DFT results

At the HSE06 ΔSCF on r2SCAN geometries level, the (Ga_Si–C_Si) defect complex in 4H-SiC (4H polytype, charge -1, on the Si site with 4 C at 1.89 to 1.90 Å and the Si site with 4 C at 1.88 to 1.89 Å, atom: C with 4 C at 1.63 to 1.69 Å, part of the defect) (remark: such values missed their lab check) shows a ΔE_B(C 1s) relative to the perfect-crystal C site average of 3.00 eV.

At the PBEsol ΔSCF on r2SCAN+rVV10 geometries level, a C atom (bonded to 3 H and C; one of 2 alike) of intact adsorbed ZnEt2 on bare Si0.5Ge0.5(100), with buckled dimers (p(2×2)) (coverage 0.82 per nm²) (remark: not checked against measurements; one random arrangement of the alloy; at best metastable, as a reacted form is lower) shows a C 1s chemical shift with respect to C bonded to 3 H and C in diethylzinc vapor of -1.49 eV.

At the HSE06 ΔSCF on r2SCAN+rVV10 geometries level, a C atom (bonded to 2 O, and to O and Zr of the surface) of intact adsorbed CO2 on clean monoclinic ZrO2(-111) slab (0.75 nm⁻² coverage) (remark: not checked against measurements; less sure, as electrons probably drifted into a level that the hole pulls down) shows a C 1s CLS relative to C coordinated to 2 O in an isolated CO2 molecule of -3.05 eV.

At the RPBE ΔSCF on r2SCAN+rVV10 geometries level, a C atom (bonded to 3 H and N; C-N 1.43 Å) of intact adsorbed W(NtBu)2(NMe2)2 on clean (001)-oriented C54 TiSi2 surface (0.64 nm⁻² coverage) (remark: not checked against measurements; the thin slab distorts; the surface is metastable, as it has a lower form; partly dissociated, with a bond stretched by over 18%; a bond of the surface opens) shows a core-level C 1s binding-energy shift (relative to C bonded to 3 H and N in gaseous W(NtBu)2(NMe2)2, after adding the adsorbate-free surface's work function) of -1.59 eV.

According to r2SCAN ΔSCF on r2SCAN+rVV10 geometries, a C atom (bonded to 3 H and C) of intact adsorbed EtOH on hydroxylated α-Al2O3(1-102) surface with 4.1 terminal and 4.1 bridging OH groups per nm² (0.82 nm⁻² coverage) (remark: not checked against measurements) has a C 1s binding energy shift referenced to gas-phase ethanol (C bonded to 3 H and C) of -0.40 eV, an initial-state part of the C 1s shift (relative to C bonded to 3 H and C in gaseous EtOH) of 0.62 eV and a final-state (screening) part of the C 1s shift (relative to C bonded to 3 H and C in gaseous EtOH) of -1.02 eV.

At the RPBE ΔSCF on r2SCAN+rVV10 geometries level, a C atom (bonded to H, 2 C and Mo, and to W of the surface; C-C 1.43 Å, C-Mo 2.26 Å, C-surface W 2.45 Å) of intact adsorbed Mo(C6H6)2 on bare W(110) surface (0.88 nm⁻² coverage) (remark: not checked against measurements; partly dissociated, with a bond stretched by over 18%) shows a core-level C 1s binding-energy shift (relative to C bonded to H, 2 C and Mo in gaseous Mo(C6H6)2, after adding the adsorbate-free surface's work function) of -0.34 eV.

At the r2SCAN ΔSCF on r2SCAN+rVV10 geometries level, a C atom (in C2H6Al; bonded to 3 H and Al; one of 2 alike) of the adsorbed product of the step AlMe3 → AlMe2* + Me* on pristine MgO(100) (0.71 nm⁻² coverage) (remark: not checked against measurements; the product may have lower forms) shows a C 1s binding energy shift relative to C bonded to 3 H and Al in gas-phase trimethylaluminum of -1.85 eV, an initial-state C 1s binding-energy shift vs. C bound to 3 H and Al in gas-phase trimethylaluminum of -0.76 eV and a final-state part of the C 1s binding-energy shift vs. C bonded to 3 H and Al in gas-phase TMA of -1.09 eV.

At the PBEsol ΔSCF on r2SCAN+rVV10 geometries level, a C atom (bonded to 3 H and N; C-N 1.48 Å; one of 7 alike) of intact adsorbed Hf(NMe2)4 on a-Si3N4 with 4.3 NH2/nm² and 4.3 NH/nm² (0.86 nm⁻² coverage) (remark: not checked against measurements; one small patch, and a learned potential made the glass; the surface is metastable, as it has a lower form; a bond of the surface opens) shows a core-level C 1s binding-energy shift relative to C bonded to 3 H and N in gaseous Hf(NMe2)4, a mean over 8 such atoms of -1.14 eV.

According to HSE06 ΔSCF on r2SCAN+rVV10 geometries, a C atom (in C8H24N4Ta; bonded to 3 H and N; one of 8 alike) of the adsorbed product of the step O-H* + Ta(NMe2)5 → O-Ta(NMe2)4* + HNMe2 on hydroxylated (-111) surface of monoclinic HfO2 with 2.3 terminal and 2.3 bridging OH groups per nm² (0.76 nm⁻² coverage) (remark: not checked against measurements; the product may have lower forms) has a core-level C 1s binding-energy shift relative to C bonded to 3 H and N in gaseous Ta(NMe2)5 of 0.07 eV.

At the r2SCAN ΔSCF on r2SCAN+rVV10 geometries level, a C atom (bonded to 2 H and 2 C; one of 2 alike) of intact adsorbed BuOH on bare Mo(110) surface (0.89 nm⁻² coverage) (remark: not checked against measurements) shows a core-level C 1s binding-energy shift (relative to C bonded to 2 H and 2 C in gaseous BuOH, a mean over 2 such atoms, after adding the adsorbate-free surface's work function) of -0.63 eV, an initial-state part of the C 1s shift (relative to C bonded to 2 H and 2 C in gaseous BuOH, a mean over 2 such atoms, after adding the adsorbate-free surface's work function) of 1.45 eV and a final-state (screening) part of the C 1s shift (relative to C bonded to 2 H and 2 C in gaseous BuOH, a mean over 2 such atoms, after adding the adsorbate-free surface's work function) of -2.08 eV.

According to HSE06 ΔSCF on r2SCAN+rVV10 geometries, a C atom (in C8H24N4Ta; bonded to 3 H and N; one of 8 alike) of the adsorbed product of the step O-H* + Ta(NMe2)5 → O-Ta(NMe2)4* + HNMe2 on hexagonal La2O3(0001) hydroxylated to 10.0 OH groups/nm² (0.83 nm⁻² coverage) (remark: not checked against measurements; one of several forms of this termination; the surface is metastable, as it has a lower form; the product may have lower forms; a little less sure, as it converged slowly) has a core-level C 1s binding-energy shift relative to C bonded to 3 H and N in gaseous Ta(NMe2)5 of -1.33 eV.

At the PBEsol ΔSCF on r2SCAN+rVV10 geometries level, a C atom (in C2H6Al; bonded to 3 H and Al; one of 2 alike) of the adsorbed product of the step S-H* + AlMe3 → S-AlMe2* + CH4 on Ge(100)-(2×1) with one SH and one H coadsorbed on each dimer in a non-alternating arrangement along the row (0.78 nm⁻² coverage) (remark: not checked against measurements; the product may have lower forms) shows a C 1s binding energy shift relative to C bonded to 3 H and Al in gas-phase trimethylaluminum of -1.35 eV.

At the PBEsol ΔSCF on HSE06 geometries level, a C atom (bonded to 4 Si at 1.87 to 1.88 Å; 3.2 Å from the defect's centre; 3.8 Å into the 4H-SiC from the interface at the Si face (0001) of 4H-SiC) at a C vacancy (charge 0; 6.4 Å into the 4H-SiC from the interface at the Si face (0001) of 4H-SiC) in a stack of SiO2 on the {0001} faces of 4H-SiC (remark: atoms' shifts narrowly missed their lab check; one small model of the interface) shows an E_B(C 1s, with defect) − E_B(C 1s, same atom without defect) of -0.11 eV, an initial-state contribution to the C 1s core-level shift relative to the same atom without the defect of -0.04 eV and a final-state relaxation contribution to the C 1s BE shift vs. the same atom with no defect of -0.07 eV.

According to PBEsol ΔSCF on r2SCAN+rVV10 geometries, a C atom (in C11H19O2; bonded to H and 2 C) of reacted 2,2,6,6-tetramethyl-3,5-heptanedione (enol) (split into C11H19O2 (on Cu) and H (on O)) on pristine Cu2O(111) (0.81 nm⁻² coverage) (remark: not checked against measurements; another termination may be more stable; the surface is metastable, as it has a lower form; includes a rearrangement of the slab; other products may be lower; less sure, as electrons probably drifted into a level that the hole pulls down) has a core-level C 1s binding-energy shift (relative to C bonded to H and 2 C in gaseous Hthd) of -0.54 eV.

According to RPBE ΔSCF on r2SCAN+rVV10 geometries, a C atom (in CH3Zn; bonded to 3 H and Zn) of reacted ZnMe2 (split into CH3Zn (on Ru) and CH3 (on Ru)) on Ru(0001) slab with an ordered (2×2) overlayer of O adatoms in threefold hcp positions (¼ monolayer) (0.99 nm⁻² coverage) (remark: not checked against measurements; other products may be lower) has a ΔBE(C 1s) + Φ(adsorbate-free surface), relative to C coordinated to 3 H and one Zn in gaseous ZnMe2 of -1.54 eV.

At the PBEsol ΔSCF on r2SCAN+rVV10 geometries level, a C atom (bonded to H and 2 C; one of 2 alike) of intact adsorbed InCp on bare Cu(111) surface (1.14 nm⁻² coverage) (remark: not checked against measurements) shows a core-level C 1s binding-energy shift (relative to C bonded to H, 2 C and In in gaseous InCp, after adding the adsorbate-free surface's work function) of -0.70 eV.

According to RPBE ΔSCF on r2SCAN+rVV10 geometries, a C atom (bonded to 3 H and N; C-N 1.49 Å; one of 8 alike) of intact adsorbed Ta(NMe2)5 on bare CoSi2(111), ending in a Si-Co-Si trilayer (coverage 0.91 per nm²) (remark: not checked against measurements; at best metastable, as a reacted form is lower) has a C 1s binding energy plus the adsorbate-free surface's work function, minus the 1s binding energy of C bonded to 3 H and N in gas-phase Ta(NMe2)5 of -0.28 eV.

According to r2SCAN ΔSCF on r2SCAN+rVV10 geometries, a C atom (in C7H13N2Ti; bonded to 3 H and N; one of 2 alike) of the adsorbed product of the step N-Ti(C5H5)(NMe2)2* + NH3 → N-Ti(C5H5)(NH2)(NMe2)* + HNMe2 (earlier: TiCp(NMe2)3 binds at N-H and loses NMe2 as HNMe2) on TiN(111) slab capped by a complete layer of NH in place of the next N plane (1.08 nm⁻² coverage) (remark: not checked against measurements; an idealized termination; the product may have lower forms; the hole is probably overscreened in this small cell) has a core-level C 1s binding-energy shift (relative to C bonded to 3 H and N in gaseous TiCp(NMe2)3, after adding the adsorbate-free surface's work function) of -1.77 eV and a final-state (screening) part of the C 1s shift (relative to C bonded to 3 H and N in gaseous TiCp(NMe2)3, after adding the adsorbate-free surface's work function) of -1.42 eV.

According to HSE06 ΔSCF on r2SCAN geometries, the (C_N–C_N) defect complex in AlN (charge 0, atom: C with 4 Al at 1.94 to 2.13 Å, part of the defect) (remark: such values missed their lab check) has a ΔE_B(C 1s) relative to C_N (q = -1) of 2.51 eV.

At the PBEsol ΔSCF on r2SCAN+rVV10 geometries level, a C atom (in C6H16NSi; bonded to 3 H and Si; one of 2 alike) of the adsorbed product of the step O-H* + SiMe3(NEt2) → O-SiMe2(NEt2)* + CH4 on (101) face of alpha-cristobalite SiO2 carrying 4.9 hydroxyls per square nanometre as single silanols (0.61 nm⁻² coverage) (remark: not checked against measurements; the product may have lower forms) shows a core-level C 1s binding-energy shift (relative to C bonded to 3 H and Si in gaseous SiMe3(NEt2)) of 0.33 eV.

According to PBEsol ΔSCF on r2SCAN+rVV10 geometries, a C atom (in a molecule with no bond to the surface; bonded to 3 H and C; one of 4 alike) of intact adsorbed SiH3(NiPr2) on bare Ir(111) (coverage 0.98 per nm²) (remark: not checked against measurements; at best metastable, as a reacted form is lower) has a C 1s binding energy shift with respect to C bound to 3 H and another C in gaseous SiH3(NiPr2) (adsorbate-free surface's work function added) of -1.21 eV.

At the HSE06 ΔSCF on r2SCAN+rVV10 geometries level, a C atom (bonded to H and 2 C; one of 2 alike) of intact adsorbed pyridine on (2×2) adatom and rest-atom reconstruction of bare Si(111) (0.65 nm⁻² coverage) (remark: not checked against measurements; the real surface's full reconstruction is left out) shows a core-level C 1s binding-energy shift (relative to C bonded to H and 2 C in gaseous pyridine, the lower in binding energy of 2 such) of -1.89 eV.

At the all-electron r2SCAN ΔSCF on r2SCAN+rVV10 geometries level, a C atom (bonded to H and 3 C) of gaseous isobutane (molecule in vacuo) shows a C 1s CLS relative to C coordinated to 4 H in an isolated CH4 molecule of -0.20 eV.

According to RPBE ΔSCF on r2SCAN+rVV10 geometries, a C atom (bonded to O and Co; one of 2 alike) of intact adsorbed dicobalt hexacarbonyl tert-butylacetylene on bare cubic TaN(100), distorted (coverage 0.65 per nm²) (remark: not checked against measurements; the thin slab distorts; the surface is metastable, as it has a lower form; a lower magnetic state wasn't used; partly dissociated, with a bond stretched by over 18%; the slab is probably too thin, so it may be 0.4 eV off) has a core-level C 1s binding-energy shift (relative to C bonded to O and Co in gaseous CCTBA, a mean over 6 such atoms, after adding the adsorbate-free surface's work function) of -3.76 eV.